Computed values

With r2SCAN shifted to the HSE06 gap, we obtain for BaPuV2O8 (space group C2/m, monoclinic) a direct-transition absorption onset at α = 1 × 10⁴ cm⁻¹ of 3.37 eV, a calculated onset energy in excess of the band gap Eg of 0.10 eV, a direct-transition absorption onset at α = 10 × 10⁴ cm⁻¹ of 5.12 eV, a direct absorption coefficient at 589 nm of 0.00 per μm and a limiting efficiency of a 0.5-micrometre-thick solar cell based on the direct absorption spectrum of 1.0 %.